Calculated properties

LaCuS2 (#194) by AM05 => calculated direct band gap 2.294 eV
TaTiPtAl3 (#164), P-3m1 chemical order, 62% hetero-pairs by HSE (remark: doubtful: it includes the strain energy of another functional's geometry) => ΔH_f -0.74 eV/atom
CCl3F3Ge (#12) by rVV10 => volume per atom 21.1 Å³ per atom
Al7PSb6 (#119) by r²SCAN => hole effective mass m_h* harmonically averaged over directions 0.221 m₀